Simulation summary

compound  symmetry  case  method  remark  result  measured
Cu2Se3 (copper selenide)  C2/m, #12  -  r²SCAN+rVV10  -  net moment 0.00 μB/atom  -
Co3In2P4 (cobalt indium phosphide)  Pmc2_1, #26  -  r²SCAN+rVV10  -  largest atomic moment 0.35 μB; magnetisation 0.00 T; size of the spin polarisation at Fermi level 0.00 %; lead of parallel spins over the best other order -4 meV per magnetic atom  -
WTc2Si  Fm-3m  -  DFT (r2SCAN)  -  energy of formation -0.32 eV/atom  -
Ta3BC2  I4_1/amd, #141  -  DFT (r2SCAN)  -  net moment 0.00 μB/atom  -
Sr3SnOSe4  I4cm  no spin  DFT (r2SCAN)  -  energy of formation -1.91 eV/atom  -
Co2RhGa4  I4/mmm  -  DFT (r2SCAN)  -  shear modulus 72 GPa; Young's modulus 187 GPa  -
Sn3VO5 (tin vanadium oxide)  P4mm, #99  -  r²SCAN+U+rVV10  the magnetic order is undecided  largest atomic moment 0.72 μB; magnetisation 0.00 T; lead of parallel spins over the best other order 0.0 meV per magnetic atom  -
Zn7FeScO10 (zinc iron scandium oxide)  R3m, #160  start: HSE06  spin-polarised G0W0@HSE06  -  margin from the conduction edge up to the lowest empty d level by G0W0 from HSE06 0.47 eV  -
AlPO4  Fd-3m, #227  -  hybrid DFT (HSE06)  -  calculated band gap 6.77 eV  AlPO4 (phase not stated): optical gap 8.1 eV
Ta3Co5B2 (tantalum cobalt boride)  P4/mbm, #127  -  DFT (r2SCAN)  -  volume 11.5 Å³/atom  -
CuB2O4  I-42d, #122  -  r²SCAN+U  not an altermagnet, but too close in energy to one to be ranked  spin polarisation of a current along its best direction 0.00 %; largest altermagnetic splitting 0.00 eV; mean altermagnetic splitting 0.000 eV  -
La3Mg3PdGe2  P-62m  compare: mixture  BEEF-vdW  -  formation energy in BEEF-vdW -0.684 eV per atom; spread of the formation energy over BEEF-vdW's ensemble 0.083 eV per atom; spread of the energy above the mixture of its competing phases 14 meV per atom; share of the ensemble in which it lies below the mixture of its competing phases 100 %  -